With SevenNet-0 (machine-learned potential), we obtain for Sb substituting for Al (12-fold site) in Fe5Al8 (space group I-43m) (1 in 16) a substitution energy of 1.43 eV.
With DFT (r2SCAN), we obtain for a neutral vacant Hf site (VHf) (next to 6 C) in Hf₄BC₃ (space group Pm-3m) (supercell of 32 atoms) a mean outward shift of the defect site's first shell of neighbours of 0.113 Å and a largest shift of a host atom of 0.113 Å.